When the reaction Li(CH3)* → Li vacancy + Li(CH3)(g) at a top Li atom (originally bonded to 5 F) on LiF(100) (1.18 nm² cell) is calculated with r2SCAN+rVV10 (remark: not checked against measurements), the desorption energy of the etch product is 3.17 eV.